Calculated properties

compound	space group	case	functional	remark	result
β-gallium(III) oxide	-	F(O)–S(O) pair	r2SCAN	-	(3+/1+) charge transition level above the VBM 0.33 eV
rhombohedral Ba6SrZr(BO3)6	R-3	point defect Ni(Zr)	HSE06	further charges may be stable	(0/1-) charge transition level above the VBM 0.94 eV; (0/1-) charge transition level below the CBM 4.94 eV; (1-/2-) charge transition level above the VBM 1.38 eV; (1-/2-) charge transition level below the CBM 4.49 eV; (2-/3-) charge transition level above the VBM 5.32 eV; (2-/3-) charge transition level below the CBM 0.55 eV
C-type yttria	-	Ge(Y)–Zr(Y) pair	PBE0	-	(2+/0) charge transition level above the VBM 3.69 eV; (0/1-) charge transition level above the VBM 5.21 eV; (1-/2-) charge transition level above the VBM 5.47 eV
TlLuTe2	R-3m	Te on Tl's site	r2SCAN+rVV10 with HSE06 band edges	-	(0/1-) charge transition level above the VBM 0.01 eV; (0/1-) charge transition level below the CBM 0.95 eV
tetragonal ordered HgGe0.5Si0.5As2	I-4	point defect Al(Ge)	r2SCAN+rVV10 with HSE06 band edges	-	(0/1-) charge transition level above the VBM 0.04 eV; (0/1-) charge transition level below the CBM 0.05 eV
monoclinic hafnia	P21/c	N(O)–Li(i) pair	r2SCAN	N_O–Li_i(+6) may not be converged; N_O–Li_i(+5) may not be converged	(6+/5+) charge transition level above the VBM -0.11 eV
triclinic Sr2Sc2(B2O5)(BO3)2	P-1	point defect Zr(Sc)	DD-RSH-CAM	-	(1+/0) charge transition level above the VBM 6.49 eV; (1+/0) charge transition level below the CBM 2.21 eV
hexagonal La3CuGeS7	P63	point defect V(La)	r2SCAN with HSE06 band edges	further charges may be stable	(1+/2-) charge transition level above the VBM 0.69 eV; (1+/2-) charge transition level below the CBM 2.02 eV; (2-/3-) charge transition level above the VBM 1.38 eV; (2-/3-) charge transition level below the CBM 1.33 eV
SnS2	Fd-3m	Sn vacancy	HSE06	further charges may be stable	(4+/2+) charge transition level above the VBM 0.31 eV; (4+/2+) charge transition level below the CBM 1.77 eV; (2+/0) charge transition level above the VBM 1.08 eV; (2+/0) charge transition level below the CBM 1.00 eV
orthorhombic Rb2Pt3S4	Fmmm	point defect Pt(i)	HSE06	-	(1+/0) charge transition level above the VBM 0.55 eV; (1+/0) charge transition level below the CBM 1.82 eV
cubic TiFeIrAl	F-43m	point defect V(Ir)	r2SCAN with HSE06 band edges	-	(0/1-) charge transition level above the VBM 0.00 eV; (0/1-) charge transition level below the CBM 1.62 eV; (1-/2-) charge transition level above the VBM 0.01 eV; (1-/2-) charge transition level below the CBM 1.61 eV; (2-/3-) charge transition level above the VBM 0.03 eV; (2-/3-) charge transition level below the CBM 1.59 eV
orthorhombic Mg2SiSe4	Pnma	point defect V(Si)	r2SCAN with HSE06 band edges	-	(3-/4-) charge transition level above the VBM 2.56 eV; (3-/4-) charge transition level below the CBM 0.51 eV
α-Al2O3	R-3c	Ge on Al's site next to N on O's site	HSE06	Ge_Al–N_O(+4) may not be converged	(4+/2+) charge transition level above the VBM 0.51 eV; (4+/2+) charge transition level below the CBM 7.59 eV
monoclinic Mg2CdTe3	Cc	point defect Cd(Te), site 4a at 0.37 0.09 0.12	r2SCAN+rVV10 with HSE06 band edges	-	(2+/1+) charge transition level above the VBM 1.23 eV; (2+/1+) charge transition level below the CBM 1.48 eV; (1+/0) charge transition level above the VBM 1.25 eV; (1+/0) charge transition level below the CBM 1.46 eV
BiVO4	Pbcn	V on Bi's site	DD-RSH-CAM	-	(1-/2-) charge transition level above the VBM 3.77 eV; (1-/2-) charge transition level below the CBM 0.74 eV
zinc-blende CdSe	F-43m	interstitial Se	r2SCAN+rVV10 with HSE06 band edges	-	(1+/0) charge transition level above the VBM 0.41 eV; (1+/0) charge transition level below the CBM 1.11 eV